Within r²SCAN, Sc4Bi3Se (space group R-3m) is found to have a spectral width of the hyperbolic region of 0.07 eV, a chroma of 2, a L* value of 72, a CIE a* of -1, a b* color value (+ yellow, − blue) of -2 and a minimum plasma energy over polarizations of 1.59 eV. Within r²SCAN, Ruddlesden–Popper Rh$_{2}$Sr$_{3}$O$_{7}$ is found to have a shear modulus G of 52 GPa and an E of 140 GPa. monoclinic ordered Mg$_{0.25}$Zn$_{0.75}$O (space group Cm) was studied in r2SCAN's bands fitted to HSE06's (with spin-orbit coupling), where its HSE06 band gap of the underlying bands, including spin–orbit coupling equals 3.10 eV. Fe2CoB2 (space group Cmmm) (double counting: fixed, bands: r2scan, kelvin: 600) was studied in r2SCAN+DMFT at 600 K with a fixed double counting, where its relative change in resistivity for a tenfold reduction in the assumed scattering rate equals 13 % and its DMFT electronic thermal conductivity κ$_{e}$ at 600 K equals 14.9 W/(m·K).